DFT results

Formula & Symmetry & Case & Functional & Result \\
\hline
W3MoTeSe7 & Pm & - & PBE+D3(BJ) & average distance from Te to its 3 nearest neighbors 2.793 Å; average distance from Se to its 3 nearest neighbors 2.564 Å \\
B20 MnSi & P213 & neutral Si vacancy, 32-atom cell & DFT-PBEsol & mean radial displacement of the defect's first coordination shell (positive outward) -0.029 Å; maximum atomic displacement in the host lattice 0.056 Å \\